Simulation summary

shorted FeCAP made of (111)-oriented Pca21 Hf<sub>0.5</sub>Zr<sub>0.5</sub>O<sub>2</sub> and Ru(0001) electrodes, 6 cation planes thick, ordered alloy, hcp Ru strained to fit the film, abrupt single-domain model, polarization counted from cubic fluorite, polarized from bottom to top, with one added H atom just under cation plane 6 from the bottom (by its place in the cubic fluorite), one per 45 Å², neutral cell | RPBE on r2SCAN+rVV10 geometries (remark: not checked against measurements) | formation energy of the added H (relative to H2 at 0 K, uncorrected) 0.81 eV